* Ag2TeI6 (space group R-3): r2SCAN+D3(BJ) bulk elastic modulus 17 GPa
* V5B2C (space group I4/mcm): rMS-RPBEl (remark: doubtful: it includes the strain energy of another functional's geometry) formation enthalpy -0.6 eV per atom
* Al5Co2 (space group P63/mmc), lead replacing cobalt (12-fold site), 1-in-8 replacement: r2SCAN+rVV10 substitution energy 5.2 eV
* beta-TaNO, lanthanum replacing tantalum, 1-in-8 replacement: PBEsol substitution energy 2.7 eV
* SrZn2F6 (space group P-31m): HSE06 computed min. direct gap 7.313 eV
* TaZr2Hf3N6 (space group P3m1), neutral vacant hafnium site (site 3 of 3), supercell size: 48 atoms, reference: pure elements: r2SCAN defect formation energy 2.4 eV
* ordered In0.6Al0.4P (space group C2), (1 0 0) face, 9.0 Å thick film: MS0 E_vac − E_VBM 4.8 eV
* In2Ag4Au5 (space group Pbam), neutral vacant gold site (next to 8 Ag and 4 Au), calculated in a cell of 44 atoms: r2SCAN mean outward NN displacement Δr around the defect -0.078 Å, maximum host-atom displacement 0.219 Å
* La2NaC3O9F (space group P-6m2), phosphorus replacing oxygen (3-fold site), 1-in-27 replacement: DD-RSH-CAM (remark: doubtful) computed largest Eg near the Fermi energy 3.655 eV
* TiTa2NbC4 (space group P4mm), (110) surface, 8.8 Å film: HSEsol D(E) averaged from about 0.2 eV below to about 0.2 eV above EF 0.242 states/eV per atom
* Sr4Ba3 (space group I4/mmm): PET-MAD-S 1.6 (machine-learned potential) formation enthalpy 0.0 eV per atom
* ordered Si0.5Ge0.5 (space group Pmm2), magnesium replacing silicon (site 3 of 5), 1-in-16 replacement: r2SCAN substitution energy 1.7 eV
* TaInMn2O6 (space group R3), sulfur replacing oxygen (site 1 of 2), 1-in-24 replacement: evGW@r2SCAN computed largest Eg near the Fermi energy 3.499 eV, computed gap between the highest occupied and lowest unoccupied levels 3.499 eV
* Cu2TlCsCl4 (space group I222): HSE06 V/N 33 Å³ per atom
* CoPt (space group P4/nmm), (001) surface, 7.2 Å film: PBEsol surface energy σ 2.0 J/m2
* ordered AlAs0.5Sb0.5 (space group Pmc21), neutral vacant aluminum site (site 2 of 2), supercell size: 64 atoms, reference: pure elements: r2SCAN defect formation energy 3.4 eV
* As3Se4 (space group R-3m), sheet, 1 layer: PET-OMAD-S (machine-learned potential) (remark: doubtful: it includes the strain energy of another functional's geometry) formation enthalpy 0.0 eV per atom
* alpha-ThCl4, (1 1 0) face, 9.1 Å thick film: HISS+SOC E_vac − E_VBM 9.8 eV
* Pd5Zn3 (space group Cmmm): PET-MAD-S 1.6 (machine-learned potential) V/N 14 Å³ per atom
* ZrSnSe4, Ga substituting for Sn in a sheet, 25% Ga: PBEsol vacuum work function 5.9 eV
* ordered PbS0.2Se0.6Te0.2 (space group Cm), (0 1 0) face, 8.7 Å thick film: PBEsol surface energy σ 0.4 J/m2
* MnCaCl4 (space group P2/m), freestanding sheet, thickness 1 layer: rVV10 net magnetization 0.8 μB per atom
* VMo2NbSe8 (space group P-6m2), As substituting for Se (site 4 of 4), 1 in 24: LDA (remark: doubtful) D(E) averaged from about 0.4 eV below to about 0.4 eV above EF 0.408 states/eV per atom, spin polarization near the Fermi level -5.38 %, M_tot per cell 1.917 μ_B
* chalcopyrite ZnSiAs2 (space group I-42d), B substituting for Si, 1 in 8: r2SCAN cell parameter a 5.555 Å, unit-cell parameter c 10.86 Å, mean distance between the dopant and its 4 nearest neighbours 2.133 Å, lattice volume change on a per-atom basis -2.529 %